Simulation summary

[r2SCAN+rVV10] LaRu2 (100) (Fd-3m)/CaO (100) (Fm-3m) interface: shortest distance across = 2.11 Å, interface dipole = 1.92 eV
[r2SCAN+rVV10] HgCdTe2 (100) (P-4m2) [zincblende (110)]/BaMgF4 (010) (Cmc21) interface: work of separation = 0.177 J/m², shortest distance across = 2.61 Å, interface dipole = 0.122 eV
[r2SCAN+rVV10 with HSE06 band edges] Ni (001) on top of HfO2 (101) (tetragonal zirconia structure): electron barrier = 2.45 eV [measured: Ni on HfO2: Schottky barrier for electrons 3.4 eV (ALD film on (100) Si, internal photoemission)]
[r2SCAN+rVV10] LiOH (001) (P4/nmm)/Sr4As2O (001) (I4/mmm) interface: work of separation = 0.828 J/m², shortest distance across = 2.34 Å, interface dipole = -1.86 eV